Simulation summary

Ti6Co5Cu (space group No. 71) / LDA / average DOS within approximately ±0.4 eV of the Fermi level: 1.219 states/eV per atom / maximum spin magnetic moment on a single atom: 0.008 Bohr magnetons
HfZr3P4 (space group No. 156), neutral P self-interstitial (P_{i}), 32 atoms/cell / r2SCAN-L / average DOS within approximately ±0.4 eV of the Fermi level: 0.425 states/eV per atom